normal spinel MgGa2O4; GLLB-SC; calculated bandgap energy: 6.10 eV